PtCoIr$_{2}$ (No. 99), all spins aligned parallel; r²SCAN (remark: doubtful); volume: 13.8 Å³ per atom